{"formula": "Hf2TaWC4", "sg": "I4/mmm", "xc": "PBEsol", "lowest optical-branch frequency at the BZ center (negative for an imaginary mode) [1/cm]": 106.9}